Computed values

[r2SCAN meta-GGA] YbH₄P₂ [I4₁/amd, tetragonal]: effective mass of electrons = 0.49 m0